Calculated properties

When CdI2-type hafnium diselenide is calculated with rVV10 (remark: doubtful), the lattice thermal conductivity along the c axis at 300 K is 1.788 W/(m K).
When CdMg4Se4Te [#44] is calculated with DFT (PBEsol), the mean electron effective mass is 0.16 m_e.
When Au2Cu [#129] is calculated with hybrid DFT (HSE06), the formation energy is -0.02 eV/atom.
We ran evGW0@r²SCAN on K2SF4Cl2 [#87] and found that its calculated smallest direct gap is 4.868 eV.
We ran HISS on ScHfZnGa [#99] and found that its calculated band gap is 0.00 eV.
When LuCuO2 [#194] (-1% isotropic strain within the (10-10) plane) is calculated with r²SCAN+D3(BJ)-ATM, the calculated smallest direct gap is 2.979 eV.
When CdSnAsSb [#9] is calculated with DFT (PBEsol) (remark: without LO-TO splitting), the highest zone-center phonon frequency is 214 cm-1.
When magnesium germanium nitride [#194] is calculated with DFT (r2SCAN) (remark: without LO-TO splitting), the highest zone-center phonon frequency is 1034 cm-1.
We ran hybrid DFT (HSE06) on Y2RhSi2 [P4/mbm] and found that its density of states within about 0.2 eV of the Fermi level is 0.404 states/eV per atom.
When CaHg2 [#74] is calculated with hybrid DFT (HSE06) (remark: doubtful), the density of states within about 0.2 eV of the Fermi level is 0.401 states/eV per atom.
We ran PET-OMAD-S (machine-learned potential) on Cs2AgGaCl6 [#225] and found that its formation energy is -1.41 eV/atom.
When copper(I) tetracyanoborate [#215] (-1.6% isotropic strain within the (001) plane) is calculated with G0W0+BSE, the binding energy of the lowest direct exciton is 1.542 eV, the energy of the lowest bright exciton is 3.791 eV and the refractive index at 589 nm with excitons is 1.915.